DFT results

TiIrSi [Pnma], crystal structure from r2SCAN, cell edges b, a, c in order of increasing length by DFT (r2SCAN) → product ρλ of resistivity and mean free path (constant mean free path, along a) 23.0 ×10⁻¹⁶ Ω m², product ρλ of resistivity and mean free path (constant mean free path, along b) 16.8 ×10⁻¹⁶ Ω m², product ρλ of resistivity and mean free path (constant mean free path, along c) 14.8 ×10⁻¹⁶ Ω m², product ρλ of resistivity and mean free path (constant mean free path, from the conductivity's mean over directions) 17.6 ×10⁻¹⁶ Ω m²
V3PN [Cmcm] by r2SCAN with spin–orbit coupling (remark: not checked against measurements) → product ρλ of resistivity and mean free path (constant mean free path, along a) 9.88 ×10⁻¹⁶ Ω m², product ρλ of resistivity and mean free path (constant mean free path, along b) 17.5 ×10⁻¹⁶ Ω m², product ρλ of resistivity and mean free path (constant mean free path, along c) 9.93 ×10⁻¹⁶ Ω m², product ρλ of resistivity and mean free path (constant mean free path, averaged over directions) 11.6 ×10⁻¹⁶ Ω m²
NiAs-type CuSn, structure optimized with r2SCAN by LAK → product ρλ of resistivity and mean free path (constant mean free path, along a) 9.12 ×10⁻¹⁶ Ω m², product ρλ of resistivity and mean free path (constant mean free path, along c) 10.6 ×10⁻¹⁶ Ω m², product ρλ of resistivity and mean free path (constant mean free path, from the conductivity's mean over directions) 9.56 ×10⁻¹⁶ Ω m²
Ca7Tl3N2 [Cmmm], r2SCAN structure, axes c < a < b by DFT (r2SCAN) → product ρλ of resistivity and mean free path (constant mean free path, along a) 26.3 ×10⁻¹⁶ Ω m², product ρλ of resistivity and mean free path (constant mean free path, along b) 52.1 ×10⁻¹⁶ Ω m², product ρλ of resistivity and mean free path (constant mean free path, along c) 13.8 ×10⁻¹⁶ Ω m², product ρλ of resistivity and mean free path (constant mean free path, from the conductivity's mean over directions) 23.1 ×10⁻¹⁶ Ω m²